First-principles data

Compound & Symmetry & System & Method & Remark & ⁹¹Zr quadrupole coupling constant C$_{Q}$ [MHz] \\
\hline
monoclinic ZrO$_{2}$ & - & Mg-Ta pair (Mg$_\text{Zr}$–Ta$_\text{Zr}$), charge -2, spin 1/2, about C1 symmetry, nucleus: Zr with 7 O at 2.07 to 2.26 Å, 3.47 Å from the atom with the most spin & DD-PBE0 on HSE06 geometries & not checked against measurements & -20.5 \\
HfZrO4 & Pc & Mn on Hf's site, polar orthorhombic phase, Hf and Zr in alternate (001) planes, charge 0, spin 3/2, about C1 symmetry, nucleus: Zr with 7 O at 2.03 to 2.31 Å, 3.38 Å from the atom with the most spin & r²SCAN on HSE06 geometries & not checked against measurements & -25.7 \\